First-principles data

Compound & Symmetry & System & Theory & Magnetization M [μB per atom] \\
\hline
hexagonal UPt$_3$(0001) surface & - & d$_{slab}$ = 5.0 Å & rVV10 & 0.42 \\
CoPtNi$_3$(11-20) surface & R3m, #160 & d$_{slab}$ = 3.9 Å & GGA-PBEsol & 0.91 \\
FePt$_2$Mn & Cmmm, #65 & - & HSE & 2.11 \\
Co$_3$AuSn$_2$(10-10) surface & P-3m1, #164 & d$_{slab}$ = 11.2 Å & r²SCAN+rVV10 & 0.73 \\